{"formula": "Ca3InNSb2", "sg": "Immm, no. 71", "case": "substitutional Te on the Sb site, 1/10 substitution", "xc": "r²SCAN+SOC", "D(E) averaged from about 0.4 eV below to about 0.4 eV above EF [states/eV per atom]": 0.109}